formula, space group, system, method, remark, result
In5PAs2Sb2, "R3m, rhombohedral", (0001) in-plane biaxial strain of -3%, PBE, "doubtful: the average over energy may be far from the value at the Fermi level itself, and can even change the other way", density of states within about 0.2 eV of the Fermi level 0.054 states/eV per atom
β-PdBi2, -, -, vdW-DF-C09, -, density of states within about 0.2 eV of the Fermi level 0.423 states/eV per atom; mean Fermi velocity 8.744 10⁵ m/s